Calculated properties

Q: What does r2SCAN with HSE06 band edges give for NbB2 on an InAlAs2(110) substrate (remark: this method failed a lab check: a barrier's change between two contacts on one III–V crystal; this method failed a lab check: a barrier's change between two nitrides or other such compounds on Si or Ge)?
A: The φBn is 0.404 eV and the φBp is 0.956 eV.

Q: What does r2SCAN+rVV10 with HSE06 band edges give for the YF3(111)/Mg(0001) interface?
A: The φBn is 2.94 eV.

Q: What does r2SCAN+rVV10 with HSE06 band edges give for Fm-3m TbAs(100) on Fm-3m CaSe(100) (remark: this method failed a lab check: a barrier's change between two metals on one substrate; 4f levels left out)?
A: The φBn is 1.23 eV and the φBp is 1.61 eV.

Q: What does r2SCAN+rVV10 with HSE06 band edges give for Fm-3m Pt(100) on Pm-3m RbHgF3(100) (remark: this method failed a lab check: a barrier's change between two metals on one substrate)?
A: The φBn is 0.848 eV and the φBp is 1.38 eV.

Q: What does r2SCAN+rVV10 with HSE06 band edges give for CoSi(111)/AlN(0001)B, lattice match 2 (remark: this method failed a lab check: a barrier's change between two metals on one substrate)?
A: The φBn is 2.66 eV and the φBp is 2.98 eV.

Q: What does r2SCAN+rVV10 with HSE06 band edges give for Mg(0001)/hexagonal BN(0001) (remark: this method failed a lab check: a barrier's change between two metals on one substrate)?
A: The φBn is 2.36 eV and the φBp is 3.16 eV.

Q: What does r2SCAN with HSE06 band edges give for Tl on a BeTe(001) substrate (remark: this method failed a lab check: a barrier's change between two contacts on one III–V crystal; this method failed a lab check: a barrier's change between two nitrides or other such compounds on Si or Ge)?
A: The φBn is 2.13 eV and the φBp is 0.274 eV.

Task: estimate the r2SCAN+rVV10 with HSE06 band edges result for RuAl(110) on Y2O3(110) (bixbyite structure).
Answer: φBn 2.40 eV

Task: estimate the r2SCAN+rVV10 with HSE06 band edges result for hexagonal Co(0001)/SrCO3(100) (remark: this method failed a lab check: a barrier's change between two metals on one substrate).
Answer: φBn 2.71 eV and φBp 3.70 eV

Task: estimate the r2SCAN+rVV10 with HSE06 band edges result for Mo2N(001)/Sc2O3(100) (remark: this method failed a lab check: a barrier's change between two metals on one substrate).
Answer: φBn 1.63 eV and φBp 4.06 eV

Task: estimate the r2SCAN+rVV10 with HSE06 band edges result for the TiO2-terminated BaTiO3(001)/Re(0001) interface.
Answer: φBn 0.151 eV

Q: What does r2SCAN+rVV10 with HSE06 band edges give for I4/mmm In(110) on P63mc PbI2(0001) [4H polytype] (remark: this method failed a lab check: a barrier's change between two metals on one substrate)?
A: The φBn is -0.251 eV and the φBp is 2.45 eV.

Q: What does r2SCAN with hybrid band edges give for a-Zr0.6Al0.4O1.8 on 4H-SiC (remark: a learned potential made the glass; this method failed a lab check: barrier for electrons)?
A: The conduction band lineup (Zr0.6Al0.4O1.8 measured from 4H-SiC) is 0.502 eV.

Q: What does r2SCAN+rVV10 with HSE06 band edges give for V2C(111)/monoclinic HfO2(11-1) (remark: this method failed a lab check: a barrier's change between two metals on one substrate)?
A: The φBn is 1.45 eV and the φBp is 4.21 eV.

Q: What does r2SCAN with HSE06 band edges give for Ca5Si3 on a Si(111) substrate?
A: The φBn is 0.638 eV and the φBp is 0.481 eV.

Q: What does r2SCAN+rVV10 with HSE06 band edges give for P-6m2 MoC(10-10) on Pm-3m BaSnO3(110), fit 2 (remark: this method failed a lab check: a barrier's change between two metals on one substrate)?
A: The φBn is -0.199 eV and the φBp is 2.78 eV.